Simulation summary

GGA-PBE predicts that a Sb(Pb) center in PbTiO3 (space group P-1, triclinic) (1 in 8) has a cell length a of 3.818 Å, a b lattice parameter of 9.157 Å, a lattice parameter c of 9.090 Å, a mean distance between the dopant and its 5 nearest neighbours of 2.315 Å and a ΔV_atom/V_atom of -0.519 %.
B3LYP predicts that rhombohedral Al4C3 has a theoretical E_gap of 2.89 eV. When it is measured, the band gap is 2.0 eV (approximate value).
HSE06@PBE gives a sheet of In2TeSe (space group P3m1) (2 layers) an electron affinity χ of 4.12 eV.
PET-OMAD-S (machine-learned potential) gives Nb2AsP(010) (space group Imm2, orthorhombic) (15.3 Å film) a surface energy σ of 2.55 J m⁻².
GGA-PBE predicts that GeSiO4(100) (space group Cmmm, orthorhombic) (12.1 Å film) (remark: doubtful: it includes the strain energy of another functional's geometry) has a surface energy σ of 0.98 J m⁻².
SevenNet-0+D3(BJ) (machine-learned potential) predicts that In3GaSe4 (space group Pm, monoclinic) (remark: without LO-TO splitting) has a highest-frequency Γ mode without LO–TO splitting of 251 cm^-1.
GGA-PBEsol predicts that a P(B) center in TiB (space group Pnma, orthorhombic) (1 in 16) (remark: doubtful: it includes the strain energy of another functional's geometry) has a substitution energy of -0.76 eV.
GGA-PBEsol predicts that NiAs-type CrTe(10-10) (14.0 Å film) has a work function of 4.53 eV.
GGA-PBE predicts that a neutral V(Fe) center in grattarolaite (Fe3PO7) (33-atom cell) (remark: not the ground state) has an average nearest-neighbor outward relaxation at the defect site of 0.351 Å and a maximum host-atom displacement of 0.627 Å.
GGA-PBEsol predicts that NiAs-type TiAs(11-20) (space group P6_3/mmc, hexagonal) (9.0 Å film) has a surface energy σ of 1.62 J m⁻².
GGA-PBEsol gives a slab cut parallel to the (0001) plane of Gd2O3 (about 12 Å thick) a cell length a of 3.702 Å, an average distance from each atom to its closest neighbor of 2.298 Å and a vertical distance between the top and bottom atoms of 10.00 Å.
r²SCAN+rVV10 gives MnS (space group I-4m2, tetragonal) a maximum site-projected spin moment of 4.124 Bohr magnetons. Experiment gives MnS (α, Fm-3m) an ordered moment of 5 μB (for Mn, low temperature, neutron diffraction).
GGA-PBE gives InGa3Al2As6 (space group P3m1, trigonal) a cell length a of 4.118 Å and a lattice parameter c of 20.18 Å.
rVV10 predicts that W2CoIr3 (space group R-3m) (remark: not the ground state; doubtful: it includes the strain energy of another functional's geometry) has a formation enthalpy of 0.20 eV per atom.
r²SCAN predicts that SrCo2As2(101) (space group I4/mmm, tetragonal) (7.4 Å film) has a work function of 4.04 eV.
GGA-PBE predicts that K2PtC2 (space group P-3m1) has a maximum phonon frequency at Γ (simulation cell) of 1831 cm^-1.